Computed values

wurtzite GaN (P63mc), O on N's site next to a vacancy of Ga, charge 0, spin 1, about Cs symmetry, nucleus: Ga with 4 N at 1.92 to 1.95 Å, 1.92 Å from the atom with the most spin, mean of 2 alike, the higher in isotropic coupling's size of 2 such / DD-PBE0 on HSE06 geometries (remark: the ground state is unsure) / ⁶⁹Ga quadrupole coupling constant 11.0 MHz / ∫(ρ↑ − ρ↓) dV over the atom's Voronoi cell -0.005 electrons